DFT results

Q: What does r²SCAN give for Ca2MnFeSn2 (P4/nmm)?
A: The density is 4.84 g/cm³, the energy above competing phases is 115 meV/atom, the cohesive energy is 3.50 eV/atom and the states at Fermi level is 0.03 per eV per atom.